Relaxed structures from a DFT study of interstitial O near the interface of SiO2 on Si0.75Ge0.25(001) strained to Si

They can include metastable forms and reference structures, such as a clean host or a free molecule. Learned potentials proposed many of the starting structures, and made any amorphous part.

A periodic cell (Ge20H6O70Si113), relaxed in r2SCAN:
209
Lattice="10.8886 0 0 0 10.8886 0 0.5327 0.1803 30.2467" pbc="T T T"
O 8.341 2.657 0.247
O 2.825 8.141 0.159
Si 4.454 4.036 0.598
Si 1.67 7.035 0.581
Si 3.951 9.253 0.642
Si 1.31 1.219 0.708
Si 7.276 1.504 0.765
Si 9.463 3.724 0.826
Si 7.467 7.32 0.753
Si 9.157 9.043 0.754
Si 2.855 5.356 1.811
Si 5.602 8.15 1.946
Si 5.704 2.708 2.05
Si 8.343 5.473 1.96
Si 0.116 8.145 1.96
Si 2.853 10.879 1.974
Si 8.319 10.798 2.099
Si 0.074 2.561 2.166
Si 4.219 6.726 3.249
Si 4.233 1.359 3.328
Si 1.53 4.032 3.297
Si 1.484 9.509 3.335
Si 7.014 4.107 3.386
Si 9.714 6.762 3.372
Si 6.869 9.51 3.407
Si 9.636 1.24 3.514
Si 2.888 8.133 4.643
Si 2.894 2.727 4.703
Ge 0.167 5.374 4.746
Ge 5.552 5.409 4.736
Si 8.315 8.152 4.707
Si 8.331 2.723 4.771
Ge 0.145 10.785 4.836
Ge 5.529 10.874 4.789
Ge 1.532 1.371 6.144
Ge 1.548 6.808 6.123
Ge 6.955 6.813 6.138
Si 4.165 9.471 6.133
Ge 6.946 1.386 6.17
Si 9.679 4.034 6.168
Si 4.204 4.053 6.151
Si 9.622 9.452 6.186
Si 5.563 2.739 7.544
Si 2.884 5.429 7.535
Si 8.32 5.411 7.511
Si 11.019 8.134 7.525
Si 5.556 8.173 7.522
Si 2.859 10.853 7.524
Si 8.308 10.869 7.541
Si 0.14 2.706 7.551
Si 4.194 1.369 8.863
Si 9.647 1.36 8.914
Si 1.522 4.059 8.887
Si 6.96 4.075 8.894
Si 4.213 6.82 8.907
Si 9.66 6.78 8.875
Si 1.486 9.504 8.883
Si 6.923 9.525 8.887
Si 8.305 8.158 10.212
Si 2.893 2.734 10.263
Si 8.31 2.745 10.288
Ge 5.585 5.436 10.288
Ge 11.014 5.4 10.266
Si 2.86 8.197 10.273
Ge 5.534 10.907 10.264
Ge 11.007 10.856 10.293
Si 9.597 9.477 11.639
Ge 1.539 1.378 11.676
Ge 6.892 1.425 11.697
Si 4.221 4.072 11.688
Si 9.661 4.071 11.702
Ge 1.514 6.798 11.672
Ge 6.981 6.841 11.694
Si 4.168 9.575 11.679
Si 11.047 2.732 13.045
Si 10.938 8.117 13.006
Si 5.564 8.255 12.995
Si 8.227 10.838 12.977
Si 2.914 5.441 13.064
Si 8.341 5.447 13.094
Si 2.865 10.919 13.135
Si 5.538 2.795 13.161
Si 9.607 1.307 14.24
Si 1.416 9.454 14.313
Si 1.554 4.076 14.412
Si 4.267 6.907 14.359
Si 6.878 9.562 14.428
Si 6.976 4.158 14.497
Si 9.644 6.824 14.501
Si 4.182 1.442 14.567
Si 10.895 10.781 15.585
Si 8.378 2.676 15.688
Si 2.806 8.181 15.689
Ge 11.09 5.439 15.818
Ge 5.768 5.773 15.832
Si 8.271 8.26 15.8
Ge 5.582 10.952 15.918
Si 3.018 2.995 15.956
O 1.06 0.925 16.304
Si 10.066 3.651 16.98
Si 4.209 4.636 17.075
Si 1.817 6.606 17.119
Si 3.939 9.647 17.085
Si 9.417 9.799 17.098
Si 7.306 1.212 17.163
Si 0.794 2.039 17.454
O 2.306 2.652 17.458
Ge 6.914 7.247 17.484
O 3.031 5.639 17.65
O 8.369 10.947 17.66
H 2.996 10.577 17.767
O 5.037 4.03 18.337
H 9.61 4.024 18.332
O 1.115 7.261 18.435
O 10.008 9.023 18.419
O 6.85 2.098 18.461
Si 5.319 8.635 18.62
O 11.166 1.244 18.769
Si 6.348 3.496 19.108
O 7.554 4.588 19.178
O 9.596 6.484 19.186
Si 10.647 7.729 19.168
Si 8.001 6.15 19.359
O 5.901 9.956 19.435
O 4.76 7.623 19.798
Si 10.918 1.308 20.365
O 5.868 3.229 20.607
O 11.065 8.195 20.662
O 9.337 1.289 20.78
O 0.719 2.677 20.841
O 7.697 6.58 20.912
Si 5.601 10.545 20.921
O 4.638 0.945 20.983
O 0.684 10.844 20.988
O 3.288 3.127 21.297
Si 4.526 7.83 21.395
Si 4.742 2.481 21.476
O 7.011 10.998 21.54
O 1.558 5.069 21.598
Si 10.901 9.5 21.604
O 3.015 7.375 21.739
O 4.821 9.385 21.747
Si 8.569 0.31 21.836
Si 1.775 3.453 21.777
O 9.306 9.757 21.778
O 5.541 6.961 22.297
Si 7.032 6.356 22.377
Si 2.281 6.173 22.536
O 6.924 4.782 22.714
O 5.297 2.651 22.999
O 0.688 9.247 23.039
O 8.704 0.918 23.321
O 1.458 2.921 23.266
O 3.416 5.342 23.339
O 1.261 6.772 23.63
O 7.833 7.056 23.602
Si 6.222 3.756 23.736
H 1.917 3.287 24.03
Si 0.66 8.151 24.221
O 7.529 3.133 24.529
O 10.048 7.867 24.698
Si 8.208 0.867 24.843
O 5.335 4.525 24.845
Si 3.86 5.165 24.871
Si 8.659 7.132 25
O 6.973 1.919 25.173
O 7.496 10.34 25.16
O 2.756 4.157 25.511
O 1.504 8.698 25.466
O 8.885 5.648 25.623
O 3.901 6.582 25.62
O 9.487 1.228 25.758
O 5.458 8.723 26.009
O 7.916 7.997 26.16
H 2.918 10.643 26.228
Si 6.956 9.296 26.271
O 0.808 2.619 26.392
Si 4.509 7.603 26.715
Si 2.203 9.458 26.71
Si 2.083 3.502 26.832
Si 10.219 2.133 26.875
Si 9.025 5.07 27.135
O 9.365 3.481 27.173
O 3.263 8.401 27.372
O 3.176 2.544 27.525
O 5.362 4.045 27.611
O 6.973 10.075 27.695
O 1.699 4.705 27.832
O 5.365 6.723 27.781
O 1.084 9.915 27.786
O 7.642 5.323 27.93
O 10.232 5.911 27.855
O 5.4 1.344 27.969
O 10.399 1.164 28.166
Si 4.62 2.733 28.22
Si 6.073 5.351 28.283
Si 6.186 11.038 28.735
Si 0.614 5.46 28.762
Si 11.041 10.716 28.833
O 9.919 9.701 29.423
O 1.386 6.683 29.491
O 5.126 10.124 29.548
H 7.721 7.265 29.562
O 7.246 0.872 29.71
O 4.444 3.054 29.804
O 10.932 4.403 29.834
H 2.353 2.324 29.938
O 5.868 5.248 29.898
O 0.989 0.253 30.146

A periodic cell (Ge20H6O70Si113), relaxed in r2SCAN:
209
Lattice="10.8886 0 0 0 10.8886 0 0.5327 0.1803 30.2467" pbc="T T T"
O 2.795 8.154 0.165
O 8.335 2.667 0.268
Si 1.625 7.07 0.607
Si 3.928 9.27 0.635
Si 1.259 1.199 0.722
Si 4.305 4.079 0.688
Si 7.231 1.54 0.76
Si 7.428 7.322 0.779
Si 9.115 9.043 0.771
Si 9.454 3.723 0.875
Si 2.744 5.381 1.893
Si 8.316 5.478 1.98
Si 0.075 8.17 1.988
Si 5.558 8.152 1.957
Si 2.828 10.888 1.978
Si 5.661 2.747 2.05
Si 8.258 10.811 2.092
Si 0.04 2.538 2.206
Si 4.205 1.376 3.33
Si 4.173 6.738 3.274
Si 1.461 4.027 3.354
Si 6.982 4.117 3.403
Si 9.683 6.77 3.392
Si 1.458 9.524 3.352
Si 6.827 9.514 3.413
Si 9.582 1.226 3.531
Si 2.866 2.731 4.721
Ge 5.519 5.419 4.749
Si 2.854 8.146 4.665
Si 8.281 8.161 4.716
Si 8.293 2.724 4.785
Ge 0.112 5.379 4.785
Ge 5.494 10.885 4.795
Ge 0.11 10.788 4.85
Ge 1.519 6.81 6.138
Ge 6.927 6.819 6.148
Si 4.137 9.48 6.146
Ge 1.502 1.373 6.155
Ge 6.914 1.386 6.183
Si 9.635 4.032 6.192
Si 4.179 4.055 6.164
Si 9.595 9.45 6.198
Si 2.86 5.431 7.545
Si 8.286 5.415 7.527
Si 10.993 8.135 7.538
Si 5.532 8.181 7.529
Si 2.831 10.858 7.535
Si 8.284 10.87 7.549
Si 5.538 2.741 7.556
Si 11.004 2.71 7.561
Si 4.171 1.369 8.873
Si 9.627 1.36 8.919
Si 1.502 4.058 8.895
Si 6.936 4.074 8.905
Si 4.194 6.821 8.911
Si 9.639 6.777 8.884
Si 1.465 9.504 8.89
Si 6.905 9.524 8.895
Si 8.289 8.159 10.218
Si 2.875 2.735 10.27
Si 8.295 2.744 10.292
Ge 5.567 5.437 10.292
Ge 10.998 5.398 10.272
Si 2.845 8.198 10.274
Ge 5.517 10.906 10.268
Ge 10.99 10.858 10.296
Si 9.587 9.477 11.64
Ge 1.526 1.373 11.68
Ge 6.881 1.42 11.697
Si 4.211 4.07 11.69
Si 9.65 4.065 11.705
Ge 1.508 6.794 11.669
Ge 6.971 6.834 11.696
Si 4.159 9.568 11.682
Si 11.038 2.728 13.048
Si 10.936 8.117 12.996
Si 5.558 8.247 12.996
Si 8.217 10.834 12.978
Si 2.913 5.444 13.061
Si 8.334 5.442 13.094
Si 2.858 10.913 13.133
Si 5.534 2.792 13.156
Si 9.597 1.302 14.24
Si 1.418 9.441 14.309
Si 1.558 4.075 14.4
Si 4.271 6.897 14.367
Si 6.876 9.547 14.427
Si 6.971 4.151 14.498
Si 9.646 6.825 14.485
Si 4.184 1.433 14.556
Si 10.901 10.777 15.57
Si 8.372 2.673 15.691
Si 2.816 8.178 15.692
Ge 11.101 5.452 15.794
Ge 5.78 5.767 15.842
Si 8.285 8.254 15.794
Si 3.039 3.001 15.933
Ge 5.581 10.941 15.908
O 1.082 0.934 16.248
Si 10.078 3.667 16.942
Si 4.222 4.626 17.081
Si 1.828 6.598 17.11
Si 3.958 9.633 17.094
Si 9.431 9.795 17.089
Si 7.304 1.191 17.153
Si 0.805 2.06 17.382
O 2.321 2.654 17.429
Ge 6.952 7.223 17.488
O 3.035 5.624 17.646
O 8.372 10.932 17.647
H 3.018 10.555 17.792
H 9.677 4.02 18.316
O 5.033 4.005 18.351
O 1.124 7.253 18.421
O 10.013 9.014 18.409
O 6.822 2.046 18.459
Si 5.357 8.608 18.613
O 11.136 1.281 18.685
Si 6.357 3.461 19.096
O 7.586 4.526 19.092
O 9.619 6.48 19.208
Si 10.666 7.731 19.165
Si 8.036 6.079 19.356
O 5.954 9.915 19.432
O 4.802 7.582 19.778
Si 10.971 1.346 20.285
O 5.922 3.215 20.618
O 11.118 8.23 20.636
O 9.409 1.301 20.753
O 0.775 2.713 20.759
O 0.809 10.893 20.841
O 7.738 6.361 20.939
Si 5.716 10.472 20.942
O 4.758 0.879 21.026
O 3.339 3.062 21.255
Si 4.607 7.741 21.385
Si 4.8 2.435 21.475
Si 11.093 9.57 21.548
O 7.154 10.89 21.523
O 1.63 5.054 21.603
Si 1.836 3.433 21.736
O 3.084 7.343 21.74
Si 8.685 0.336 21.85
O 4.992 9.273 21.774
O 9.53 9.847 21.889
O 5.55 6.744 22.232
Si 7.063 6.217 22.408
Si 2.333 6.162 22.551
O 1.089 9.342 22.878
O 5.306 2.616 23.001
O 7.054 4.691 22.968
O 1.501 2.869 23.212
O 8.73 1.044 23.293
O 3.433 5.316 23.385
O 7.801 7.185 23.485
O 1.296 6.826 23.599
Si 6.258 3.596 23.877
H 1.921 3.254 23.988
Si 0.808 8.295 24.075
O 10.1 8.303 24.258
Si 8.073 1.255 24.745
O 7.244 2.644 24.732
Si 8.768 7.556 24.722
O 5.319 4.394 24.924
Si 3.888 5.124 24.912
O 7.125 10.863 25.119
O 9.441 6.172 25.34
O 1.529 8.738 25.435
O 2.721 4.179 25.546
O 4.006 6.562 25.619
O 9.288 1.397 25.803
O 8.041 8.482 25.834
O 5.491 8.782 25.92
O 8.328 5.478 26
Si 6.89 9.597 26.117
H 2.899 10.682 26.276
O 0.704 2.672 26.387
Si 4.596 7.642 26.666
Si 2.229 9.452 26.711
Si 1.977 3.559 26.841
Si 10.154 2.136 26.939
O 3.327 8.408 27.322
O 9.345 3.433 27.476
Si 8.866 4.975 27.485
O 3.03 2.603 27.607
O 6.897 10.211 27.623
O 5.168 4.151 27.698
O 1.554 4.793 27.786
O 5.488 6.813 27.75
O 1.113 9.817 27.827
O 5.295 1.436 28.007
O 10.413 1.055 28.113
O 10.057 5.923 28.054
Si 4.477 2.801 28.293
O 7.519 5.112 28.348
Si 5.934 5.402 28.412
Si 6.122 0.228 28.721
Si 0.541 5.493 28.826
Si 11.046 10.639 28.836
O 9.905 9.646 29.428
O 1.339 6.718 29.517
O 5.106 10.156 29.544
H 7.669 7.281 29.59
O 7.2 0.938 29.686
H 2.257 2.311 29.94
O 4.335 3.085 29.885
O 10.979 4.401 29.921
O 5.557 5.407 29.991
O 0.956 0.216 30.161

A periodic cell (Ge20H6O70Si113, charge -1, net moment 1 μB), relaxed in r2SCAN:
209
Lattice="10.8886 0 0 0 10.8886 0 0.5327 0.1803 30.2467" pbc="T T T"
O 8.349 2.732 0.249
O 2.835 8.238 0.166
Si 1.31 1.309 0.647
Si 4.497 4.145 0.6
Si 1.659 7.163 0.609
Si 3.971 9.35 0.62
Si 7.294 1.573 0.765
Si 9.462 3.814 0.813
Si 7.494 7.42 0.777
Si 9.19 9.139 0.765
Si 2.859 5.444 1.791
Si 2.843 0.075 1.946
Si 5.611 8.238 1.944
Si 8.346 5.551 1.967
Si 0.13 8.25 2.011
Si 0.085 2.638 2.137
Si 5.718 2.784 2.052
Si 8.337 10.881 2.115
Si 4.225 6.802 3.24
Si 4.234 1.429 3.311
Si 1.54 4.102 3.278
Si 7.026 4.176 3.395
Si 9.722 6.831 3.381
Si 1.506 9.603 3.356
Si 6.88 9.584 3.409
Si 9.661 1.322 3.512
Si 2.898 8.2 4.647
Si 2.896 2.791 4.693
Ge 0.173 5.429 4.742
Ge 5.55 5.472 4.732
Si 8.316 8.212 4.711
Ge 5.525 0.049 4.782
Si 8.343 2.787 4.774
Ge 0.152 10.862 4.848
Si 4.207 4.106 6.146
Ge 1.555 6.86 6.118
Ge 6.958 6.864 6.141
Si 4.176 9.525 6.138
Ge 1.545 1.434 6.152
Ge 6.951 1.438 6.164
Si 9.69 4.089 6.174
Si 9.63 9.508 6.184
Si 5.563 2.781 7.539
Si 2.882 5.471 7.533
Si 8.319 5.454 7.514
Si 5.558 8.216 7.528
Si 11.018 8.176 7.523
Si 2.861 10.898 7.528
Si 8.305 10.91 7.54
Si 0.142 2.753 7.56
Si 4.2 1.406 8.868
Si 9.647 1.393 8.913
Si 1.525 4.098 8.894
Si 6.96 4.106 8.893
Si 9.662 6.817 8.877
Si 4.213 6.853 8.907
Si 1.488 9.537 8.881
Si 6.928 9.559 8.893
Si 8.302 8.184 10.22
Si 2.889 2.76 10.267
Si 8.302 2.764 10.29
Ge 11.007 5.426 10.271
Ge 5.579 5.457 10.286
Si 2.853 8.219 10.272
Ge 5.532 10.93 10.269
Ge 11 10.878 10.291
Si 9.599 9.494 11.647
Ge 1.535 1.391 11.676
Ge 6.894 1.434 11.708
Si 4.221 4.088 11.692
Si 9.655 4.083 11.7
Ge 1.512 6.815 11.677
Ge 6.976 6.851 11.694
Si 4.165 9.588 11.679
Si 11.032 2.733 13.044
Si 10.933 8.125 13.015
Si 5.549 8.252 12.994
Si 8.226 10.839 12.994
Si 2.907 5.448 13.068
Si 8.329 5.445 13.094
Si 2.853 10.92 13.134
Si 5.528 2.796 13.164
Si 9.607 1.306 14.262
Si 1.413 9.454 14.325
Si 1.543 4.07 14.404
Si 4.255 6.907 14.372
Si 6.872 9.538 14.427
Si 6.966 4.149 14.502
Si 9.635 6.816 14.498
Si 4.17 1.433 14.566
Si 10.881 10.759 15.606
Si 8.36 2.666 15.706
Si 2.794 8.178 15.712
Ge 11.079 5.426 15.809
Ge 5.749 5.749 15.834
Si 8.243 8.214 15.81
Ge 5.568 10.925 15.901
Si 2.99 2.976 15.953
O 1.038 0.873 16.373
Si 10.061 3.64 16.979
Si 7.284 1.165 17.149
Si 4.182 4.609 17.068
Si 1.793 6.588 17.127
Si 3.955 9.626 17.106
Si 9.393 9.747 17.095
Si 0.772 2.023 17.486
O 2.283 2.64 17.456
Ge 6.911 7.17 17.507
O 3.009 5.618 17.642
O 8.354 10.908 17.642
H 3.025 10.56 17.8
O 5.005 3.976 18.315
H 9.637 4.031 18.333
O 1.069 7.209 18.444
O 9.971 8.964 18.414
O 6.777 2.002 18.45
Si 5.323 8.56 18.626
O 11.126 1.284 18.821
Si 6.296 3.408 19.097
O 7.535 4.462 19.11
O 9.551 6.426 19.205
Si 10.6 7.675 19.185
Si 7.974 6.014 19.39
O 5.958 9.826 19.472
O 4.703 7.532 19.748
Si 10.833 1.255 20.415
O 5.801 3.145 20.589
O 11.009 8.144 20.671
O 9.249 1.17 20.797
O 4.625 0.812 20.905
O 0.561 2.611 21.002
O 7.674 6.278 20.967
Si 5.594 10.414 20.952
O 0.636 10.781 20.968
O 3.188 2.974 21.11
Si 4.642 2.357 21.399
Si 4.48 7.684 21.36
Si 10.893 9.443 21.637
O 6.974 10.865 21.636
O 1.524 4.923 21.697
O 2.966 7.231 21.686
O 4.797 9.235 21.736
Si 1.767 3.307 21.831
Si 8.531 0.227 21.931
O 9.309 9.692 21.887
O 5.481 6.752 22.199
Si 6.945 6.117 22.423
Si 2.275 6.057 22.575
O 5.089 2.515 22.934
O 6.824 4.576 22.903
O 0.783 9.185 23.014
O 1.843 2.747 23.323
O 8.685 0.887 23.383
O 3.45 5.286 23.361
O 7.716 6.967 23.558
O 1.279 6.708 23.655
Si 6.057 3.465 23.825
H 1.089 2.504 23.9
Si 0.651 8.09 24.2
O 9.992 7.837 24.493
O 7.077 2.514 24.602
Si 7.908 1.141 24.795
O 5.168 4.222 24.937
Si 3.834 5.122 24.913
Si 8.569 7.241 24.912
O 6.926 10.743 25.062
O 10.935 1.982 25.183
O 4.166 6.575 25.527
O 1.397 8.608 25.514
O 2.596 4.459 25.684
O 8.747 5.841 25.699
O 7.883 8.363 25.859
O 8.879 1.267 26.037
O 5.362 8.84 26.054
Si 6.814 9.546 26.144
H 2.922 10.493 26.222
Si 10.191 2.174 26.666
Si 4.561 7.594 26.707
Si 2.176 9.339 26.732
O 0.781 2.994 27.045
O 9.27 3.549 27.004
Si 2.156 3.746 27.06
Si 9.093 5.132 27.123
O 3.215 8.23 27.355
O 3.353 2.742 27.479
O 6.985 10.156 27.647
O 5.621 4.127 27.672
O 10.43 5.895 27.713
O 5.49 6.797 27.785
O 10.391 1.084 27.935
O 1.126 9.825 27.857
O 5.494 1.444 27.966
O 7.828 5.483 28.103
Si 4.767 2.86 28.21
O 2.042 4.936 28.179
Si 6.238 5.468 28.347
Si 6.239 0.22 28.711
Si 11.037 10.765 28.742
Si 0.699 5.579 28.804
O 9.936 9.773 29.444
O 5.152 10.209 29.529
O 1.244 6.893 29.594
H 7.754 7.398 29.584
O 7.284 0.894 29.742
O 4.54 3.158 29.799
O 10.91 4.545 29.846
H 2.437 2.44 29.947
O 5.934 5.382 29.958
O 0.973 0.401 30.05

A periodic cell (Ge20H6O70Si113, charge -1, net moment 1 μB), relaxed in r2SCAN:
209
Lattice="10.8886 0 0 0 10.8886 0 0.5327 0.1803 30.2467" pbc="T T T"
O 2.82 8.206 0.183
O 8.128 2.878 0.372
Si 1.241 1.23 0.586
Si 4.417 4.135 0.592
Si 1.653 7.113 0.59
Si 3.933 9.334 0.639
Si 9.126 9.115 0.749
Si 7.199 1.594 0.798
Si 9.366 3.852 0.832
Si 7.436 7.396 0.789
Si 2.824 5.433 1.824
Si 2.792 0.067 1.94
Si 8.291 5.564 2.026
Si 0.08 8.211 1.964
Si 5.571 8.228 1.96
Si 10.914 2.607 2.062
Si 5.62 2.777 2.074
Si 8.295 10.882 2.087
Si 4.161 1.417 3.33
Si 1.479 4.064 3.255
Si 4.191 6.793 3.261
Si 1.455 9.573 3.326
Si 6.956 4.165 3.405
Si 9.687 6.841 3.398
Si 6.85 9.586 3.406
Si 9.622 1.318 3.486
Si 2.855 8.194 4.644
Si 2.834 2.781 4.702
Ge 0.135 5.411 4.732
Si 8.285 8.223 4.722
Ge 5.486 0.045 4.779
Si 8.301 2.777 4.761
Ge 5.509 5.467 4.755
Ge 0.112 10.849 4.823
Ge 1.522 6.844 6.113
Ge 6.93 6.863 6.144
Si 4.142 9.518 6.135
Ge 1.498 1.414 6.151
Ge 6.919 1.43 6.161
Si 4.161 4.096 6.151
Si 9.651 4.077 6.167
Si 9.601 9.512 6.19
Si 5.534 2.778 7.537
Si 2.851 5.468 7.54
Si 8.294 5.451 7.514
Si 5.53 8.215 7.528
Si 10.994 8.172 7.518
Si 2.833 10.894 7.527
Si 8.277 10.912 7.545
Si 10.996 2.745 7.557
Si 4.176 1.401 8.866
Si 9.622 1.392 8.92
Si 1.498 4.089 8.893
Si 6.937 4.104 8.892
Si 4.192 6.85 8.909
Si 9.641 6.813 8.876
Si 1.468 9.53 8.882
Si 6.905 9.556 8.894
Si 8.287 8.183 10.219
Si 2.872 2.759 10.268
Si 8.285 2.769 10.293
Ge 10.991 5.425 10.271
Ge 5.563 5.459 10.289
Si 2.84 8.22 10.276
Ge 5.514 10.931 10.269
Ge 10.984 10.877 10.293
Si 9.589 9.491 11.649
Ge 1.524 1.389 11.679
Ge 6.88 1.436 11.706
Si 4.21 4.088 11.695
Si 9.644 4.085 11.706
Ge 1.504 6.81 11.676
Ge 6.968 6.851 11.697
Si 4.156 9.588 11.684
Si 11.03 2.738 13.05
Si 10.931 8.122 13.014
Si 5.55 8.258 13
Si 8.217 10.845 12.989
Si 2.902 5.451 13.073
Si 8.327 5.452 13.101
Si 2.85 10.924 13.138
Si 5.527 2.802 13.167
Si 9.601 1.307 14.258
Si 1.415 9.449 14.324
Si 1.546 4.074 14.416
Si 4.261 6.909 14.374
Si 6.876 9.548 14.433
Si 6.97 4.153 14.509
Si 9.642 6.817 14.506
Si 4.175 1.439 14.568
Si 10.891 10.768 15.595
Si 8.372 2.673 15.71
Si 2.806 8.183 15.713
Ge 11.086 5.428 15.83
Ge 5.762 5.761 15.842
Si 8.27 8.24 15.81
Ge 5.576 10.94 15.91
Si 3.01 2.987 15.957
O 1.067 0.904 16.31
Si 10.078 3.629 16.997
Si 4.2 4.621 17.08
Si 1.81 6.598 17.133
Si 3.964 9.635 17.111
Si 9.418 9.774 17.11
Si 7.297 1.183 17.16
Si 0.803 2.008 17.47
O 2.309 2.635 17.461
Ge 6.938 7.197 17.497
O 3.022 5.625 17.655
O 8.367 10.926 17.654
H 3.03 10.562 17.81
O 5.021 3.995 18.335
H 9.653 4.003 18.357
O 1.105 7.245 18.447
O 9.995 8.994 18.433
O 6.805 2.033 18.462
Si 5.36 8.591 18.621
O 11.187 1.198 18.778
Si 6.328 3.443 19.102
O 7.56 4.506 19.109
O 9.594 6.449 19.195
Si 10.637 7.704 19.193
Si 8.012 6.056 19.381
O 6 9.863 19.458
O 4.769 7.561 19.76
Si 10.945 1.234 20.381
O 5.864 3.195 20.608
O 11.052 8.159 20.684
O 9.366 1.182 20.785
O 0.72 2.61 20.867
O 4.728 0.84 20.95
O 7.731 6.343 20.959
Si 5.691 10.438 20.953
O 0.742 10.78 20.991
O 3.288 2.975 21.252
Si 4.565 7.716 21.37
Si 4.761 2.378 21.46
O 1.613 4.977 21.601
O 7.088 10.875 21.608
O 3.047 7.282 21.706
Si 10.985 9.449 21.669
Si 1.808 3.361 21.792
O 4.912 9.257 21.753
Si 8.636 0.265 21.93
O 9.413 9.731 21.95
O 5.535 6.753 22.21
Si 7.027 6.182 22.425
Si 2.359 6.072 22.535
O 6.961 4.639 22.916
O 5.288 2.515 22.976
O 0.88 9.158 23.04
O 1.517 2.835 23.282
O 3.505 5.225 23.303
O 8.765 0.979 23.354
O 7.762 7.085 23.545
O 1.38 6.676 23.654
Si 6.224 3.52 23.848
H 1.834 3.285 24.073
Si 0.747 8.052 24.22
O 10.092 7.765 24.494
O 7.271 2.642 24.676
Si 8.113 1.268 24.814
O 5.274 4.261 24.918
Si 3.913 5.109 24.86
Si 8.614 7.328 24.911
O 7.098 10.915 25.165
O 4.201 6.577 25.446
O 1.49 8.539 25.547
O 2.67 4.345 25.558
O 8.62 5.948 25.739
O 8.044 8.534 25.828
O 9.258 1.426 25.895
O 5.505 8.836 25.938
Si 6.909 9.638 26.144
O 0.803 2.687 26.414
H 2.776 10.491 26.474
Si 4.705 7.587 26.604
Si 2.039 3.58 26.856
O 9.461 3.708 26.89
Si 2.215 9.189 26.85
Si 10.221 2.157 27.026
Si 9.063 5.216 27.123
O 3.398 8.176 27.326
O 10.893 0.54 27.477
O 3.235 2.675 27.459
O 5.489 4.104 27.655
O 5.62 6.766 27.661
O 6.955 10.191 27.674
O 10.308 6.095 27.755
O 5.389 1.43 27.984
O 1.688 4.714 27.954
O 7.792 5.338 28.141
O 1.226 9.297 28.119
Si 4.639 2.839 28.212
Si 6.202 5.404 28.324
Si 6.17 0.23 28.736
O 9.994 2.101 28.657
Si 11.153 10.468 28.717
Si 0.583 5.571 28.753
O 9.881 9.706 29.416
O 1.401 6.743 29.514
O 5.113 10.183 29.54
H 7.698 7.333 29.602
O 7.191 0.938 29.76
H 2.326 2.34 29.845
O 4.404 3.167 29.793
O 10.742 4.643 29.846
O 5.832 5.368 29.921
O 1.002 0.221 30.03
